First-principles data

Crystal	Case	Theory	Wiberg bond order from Co to the ligand's phenolic O	Lowest Co–H2O bond order (Wiberg)	WBI_max(Co–OH₂)
[Co(C$_6$H$_5$O)(H$_2$O)$_5$]+ (solvent: water)	octahedral, quartet, ligand bound by 1 phenolic O; ligand, in any protonation state: phenolate	ωB97M-V/SMD//B3LYP-D4 with no outer waters	0.29	0.14	0.15